Simulation summary

Compound	Space group	Method	Result
ordered In0.25Al0.75N	P3m1	HSE	calculated smallest direct gap 2.671 eV
SnMgGe2O6	R3	HSE	calculated smallest direct gap 4.037 eV; orientationally averaged effective hole mass (harmonic average) 0.846 mₑ